formula & symmetry & system & functional & remark & result \\
\hline
a-InGaZnO$_{4}$ at a low density of 5.24 g/cm³ & - & Ga atom (bonded to 4 O; 2.94 Å from the defect) at interstitial H (charge -1; as H on metal; nearest metals In at 1.8 Å, Zn at 2.7 Å, Zn at 2.7 Å, Ga at 2.9 Å and Ga at 3.3 Å) & LAK on r2SCAN geometries & such values missed their lab check; a learned potential made the glass; usually not the lowest form at this charge & ⁷¹Ga quadrupole coupling constant (C_Q) 19.5 MHz \\
gaseous BCl2(NCO) & - & name: dichloro(isocyanato)borane & r2SCAN-D4//ωB97X-D3(BJ) & not checked against measurements & vertical ionization energy 10.88 eV; IP_ad 10.94 eV; adiabatic electron affinity 0.69 eV; first VDE of the corresponding monoanion 1.79 eV \\
benzene adsorbed on Si(100)-(2×1), with one Cl on each dimer atom & - & coverage 0.85 per nm², intact & HSE06-D3//r2SCAN+rVV10 & not checked against measurements & ΔE$_{ads}$ (negative means binding) -0.33 eV \\
Rh(acac)(CO)$_{2}$/Al(CH$_{3}$)$_{3}$/H$_{2}$ thermal ALD process for RhAl on Al/Rh-terminated RhAl(110) & - & doses: 10 Pa for 2 s then 100 Pa for 10 s then 100 Pa for 10 s, with 5 s purges, acac: acetylacetonate & a mean-field microkinetic model on optB88-vdW//rev-vdW-DF2 (worse than guessing on published processes) & this model missed its lab check; the model has no sink for the precursor's carbon, so any that stays limits growth; saturation is unsure, as dense layers rebuild the surface; self-limited growth, with solid Al2O3 favoured & net GPC (Al, 200 °C) 0.34 atoms/nm²; net GPC (Rh, 200 °C) 0.34 atoms/nm² \\
polar orthorhombic (Pca21) Hf0.5Zr0.5O2 & - & (111) film at +3% biaxial strain, one quasi-random Hf16Zr16O64 cell, lowest unconstrained path found for polarization reversal in 32 formula units & DFT (PBEsol) & not checked against measurements & activation barrier for ferroelectric switching 20.0 meV per formula unit \\
bare TiN(100) & - & C atom (bonded to 3 H and S) of intact adsorbed MeSH, coverage 0.86 per nm² & r2SCAN ΔSCF on r2SCAN+rVV10 geometries & its lab check passed, but had no case like this & C 1s core-level binding energy relative to E$_{F}$ (calibrated against one experimental peak) 286.42 eV \\
ZrHfO$_{4}$ & Pc & gallium at the hafnium position, polar orthorhombic phase, Hf and Zr in alternate (001) planes, charge -2, spin 1/2, about C1 symmetry, nucleus: O with 2 Zr at 2.06 to 2.16 Å and 1 Hf at 2.09 Å, 2.67 Å from the atom with the most spin & r2SCAN on HSE06 geometries & this charge is never the stable one; in a test radical the isotropic part was over 25% off the all-electron value & ¹⁷O isotropic hyperfine coupling constant -37.2 MHz; uniaxial hyperfine constant b of the oxygen-17 nucleus (A∥ = a + 2b) -3.63 MHz \\
gas-phase dissociative electron attachment e⁻ + Ga(acac)3 → Ga(acac)2⁻ (rearranged) + acac & - & acac: acetylacetonato & r2SCAN-D4//ωB97X-D3(BJ) & not checked against measurements & thermodynamic threshold (T = 0 K) 2.45 eV \\
gaseous RhCp(C2H4)2 & - & name: (cyclopentadienyl)bis(ethylene)rhodium & binary-encounter-Bethe (BEB) theory on Hartree-Fock orbitals with an ωB97M-V threshold & not checked against measurements; Hartree-Fock's electronic state may differ from DFT's & total electron ionization cross section at 50 eV 25.2 Å²; total electron ionization cross section at 70 eV 26.7 Å²; total electron ionization cross section at 100 eV 26.1 Å²; total electron ionization cross section at 200 eV 20.9 Å²; total electron ionization cross section at 500 eV 12.3 Å²; total electron ionization cross section at 1000 eV 7.50 Å² \\
amorphous In-Ga-Zn oxide (In:Ga:Zn = 3:1:1) & - & O atom (bonded to 1 In, 1 Ga and 1 Zn; to 2 In, 1 Ga and 1 Zn without the defect; 2.15 Å from the defect) at an O vacancy (charge +2; the missing O was bonded to 2 In, 1 Ga and 1 Zn; nearest metals Zn at 2.1 Å, In at 2.5 Å, In at 2.5 Å, Ga at 2.7 Å and In at 3.5 Å) & HSE06 on r2SCAN geometries & such values missed their lab check; a learned potential made the glass; includes a lasting rearrangement of the glass & ¹⁷O quadrupolar coupling constant C_Q 5.00 MHz \\
bare W(110) & - & reaction Ru(EtCp)2 → C14H17Ru* + H* (by C-H scission; Ru(EtCp)2 = bis(ethylcyclopentadienyl)ruthenium) at a full inhibitor layer of bis(dimethylamino)dimethylsilane (bound by SiMe2(NMe2)2 → SiC4H12N* + C2H6N*; 1.3 per nm²), 1.48 nm² cell & rev-vdW-DF2//r2SCAN+rVV10 & not checked against measurements; an unconfirmed saddle; the inhibitors move aside, over an unknown barrier & energy of the transition state with respect to the separated reactants 0.90 eV; activation energy E$_{a}$ referenced to the adsorbed state 1.53 eV; ΔE$_{TS}$ = E$_{TS}$(with inhibitor) − E$_{TS}$(without inhibitor), best site on each surface 4.35 eV \\
vacancy of Pb paired with a vacancy of O at the 180° domain wall on (100) in tetragonal PbTiO3 & - & with a and b clamped to SrTiO3, charge 0, defect at (0, 0, 0) and (-0.5, -0.5, 0) of the non-polar parent's cell, one defect per 65 Å² of wall, wall moving held flat & LDA on r2SCAN+rVV10 geometries & not checked against measurements; the defect partly reverses its neighbours; may not be converged with the cell's length & energy barrier for the domain wall to step through the defect in the easier direction 0.122 eV; activation energy for the domain wall to step through the defect (harder direction) 0.233 eV; E$_{a}$ for domain-wall motion past the defect (overall, easy direction) 0.806 eV; largest overall uphill energy for the domain wall to get past the defect, harder of the two directions 0.808 eV \\
gaseous Si(CF3)4 & - & name: tetrakis(trifluoromethyl)silane & B2GP-PLYP-D3(BJ)//ωB97X-D3(BJ) & - & adiabatic electron affinity 1.34 eV \\
atomic F on the Si-terminated tetragonal WSi2(112) surface & - & 1.2 F atoms/nm², most stable site & rev-vdW-DF2 & - & vibrational wavenumber of F in the frozen host (lowest of its three modes) 36 cm⁻¹; intermediate frequency among the three frozen-host vibrational modes of the fluorine atom 131 cm⁻¹; F vibrational frequency (highest of three modes, frozen lattice) 607 cm⁻¹ \\
amorphous In-Ga-Zn oxide (In:Ga:Zn = 1:3:2) & - & O atom (neighbours Ga at 1.88 Å (which has 5 O), Ga at 2.10 Å (5 O), In at 2.27 Å (6 O), In at 2.36 Å (4 O); 1.99 Å from the defect) at an O vacancy holding one H (charge -1; as H on metal; the missing O was bonded to 1 In, 1 Ga and 2 Zn; nearest metals Ga at 1.5 Å, Zn at 1.9 Å, Zn at 2.6 Å, In at 2.7 Å and Ga at 3.6 Å) & LAK on r2SCAN geometries & such values missed their lab check; a learned potential made the glass; it may ionize in a larger cell; metals trap two of the electrons, and in HSE06 such forms are almost never as stable as charge +1 & ¹⁷O quadrupolar coupling constant C_Q -3.20 MHz; electric-field-gradient (EFG) asymmetry η 0.49 \\
HfN & Fm$\bar{3}$m & platinum at the hafnium position & PBEsol on r2SCAN geometries & not checked against measurements & solution energy of Pt relative to bulk Pt and bulk Hf 5.26 eV \\